DFT results

A neutral Zr-on-Ge antisite in ZrTiGe2Si2 [F222] (36-atom cell, from the pure elements) was studied in DFT-PBE, where its defect formation enthalpy ΔH_f equals 0.9 eV.

Within DFT (r2SCAN), C substituting for N (site 1 of 3) in In2B3N5 [Imm2] (20% C) is found to have a lattice constant a of 2.835 Å, a unit cell dimension b of 14.26 Å, a unit-cell edge length c of 4.526 Å, a doped-site bond distance d_avg, averaged over the 3 nearest neighbours of 1.770 Å and a volume change per atom of 1.585 %.

PbCSi6 [R3m] was studied in DFT-PBE, where its volume equals 19 Å³ per atom.

The In(P)^{0} defect (site 3 of 3) in In2PAs [#6] (24-atom supercell, referenced to the pure elements) was studied in PET-OMAD-S+D3(BJ) (machine-learned potential), where its defect formation enthalpy ΔH_f equals 2.3 eV.

The v(O)^{0} defect (4-fold site) in M'-yttrium tantalate [#13] (supercell of 24 atoms) was studied in DFT-PBE, where its maximum host-atom displacement equals 0.099 Å.

Within DFT-PBE, AgCoAs4 [#14] is found to have a lattice constant a of 6.041 Å, a unit cell dimension b of 5.995 Å, a unit-cell edge length c of 5.990 Å, a crystal density of 7.143 g/cc, a nearest-neighbor distance averaged over all atoms of 2.401 Å and a ∠(a, c) of the conventional cell of 90.27 deg.

MoSeTe [#164] was studied in GLLB-SC, where its reciprocal of the direction-averaged inverse hole effective mass equals 1.254 m₀.

A (100) slab of rutile vanadium dioxide (9.2-Å-thick slab) was studied in DFT-PBE, where its nearest-neighbor distance averaged over all atoms equals 1.846 Å, its extent of the slab's atomic coordinates along the surface normal equals 8.863 Å and its closest atom–atom distance equals 1.757 Å.

Within PET-OMat-S (machine-learned potential), a (11-20) slab of NiCo2Si6 [#164] (5.6-Å-thick slab) is found to have an E_surf of 1.6 J m-2.

Within DFT-PBEsol, a (11-20) slab of Pb2CGe [#160] (6.1-Å-thick slab) is found to have an E_surf of -0.1 J m-2.

Within PBE0@PBE, a (0001) slab of phenacite-type germanium nitride (4.6-Å-thick slab) is found to have an ionization potential of 7.3 eV.

A (100) slab of epsilon-dititanium nitride [#136] (9.9-Å-thick slab) was studied in DFT-PBE, where its nearest-neighbor distance averaged over all atoms equals 2.055 Å, its extent of the slab's atomic coordinates along the surface normal equals 8.880 Å and its closest atom–atom distance equals 1.978 Å.